DFT results

Calculations on CdZn3S4 (P3m1) (+2.4% uniaxial strain along [1-100], other dimensions held) with PET-OMat-S (machine-learned potential) yield an energy relative to the unstrained cell of 3.790 meV/atom and a uniaxial stress, positive in tension of 2.304 GPa.
Calculations on Mo6Co7 μ phase ((0001) plane strained biaxially by +1.6%) with PBEsol (remark: doubtful) yield an energy relative to the unstrained cell of 10.64 meV/atom.
Calculations on BaCaTi2O6 (P4/mmm) (+4.5% biaxial strain in the (001) plane) with PBEsol yield an energy relative to the unstrained cell of 49.44 meV/atom and a mean in-plane stress, positive in tension of 13.71 GPa.
With PBEsol, we obtain for cubic perovskite CsPbF3 (under uniaxial strain of -1% in the [001] direction) an energy relative to the unstrained cell of 0.139 meV/atom and a uniaxial stress, positive in tension of -1.028 GPa.
Calculations on orthorhombic SnSi3O8 (Pmm2) (under uniaxial strain of -1% in the [001] direction) with rigid-ion Morse (force field) yield an energy relative to the unstrained cell of 1.209 meV/atom and a uniaxial stress, positive in tension of -4.285 GPa.
With PBEsol, we obtain for a sheet of Sb2Te3 (-3% biaxial strain in its plane) an energy relative to the unstrained cell of 14.84 meV/atom and a mean in-plane stress, positive in tension of -2.675 N/m.
Calculations on rocksalt CsF (Fm-3m) ((001) plane strained biaxially by +4.5%) with PET-MAD-S 1.6 (machine-learned potential) yield an energy relative to the unstrained cell of 15.74 meV/atom and a mean in-plane stress, positive in tension of 1.800 GPa.
Calculations on zincblende AlP (F-43m) ((110) plane strained biaxially by +2.4%) with PBE yield an energy relative to the unstrained cell of 12.54 meV/atom and a mean in-plane stress, positive in tension of 3.957 GPa.